Computed values

Crystal	Space group	Case	Theory	Remark	Result
C6Cl6	P21/c	-	HSE06+D3	doubtful	effective mass of electrons 3.87 m_0
Ca$_2$Ni$_2$O$_5$	No. 123	(110) in-plane biaxial strain of +2.4%	LDA	-	density of states within about 0.2 eV of the Fermi energy 0.716 states/eV per atom
GaAl$_4$P$_4$As	No. 160	[0001], [11$\bar{2}$0] shear strain component = +3.6%	mBJ	-	effective mass of electrons 0.39 m_0
C$_7$H$_8$S	No. 4	pressurized to 2 GPa	rMS-RPBEl	-	effective mass of electrons 1.42 m_0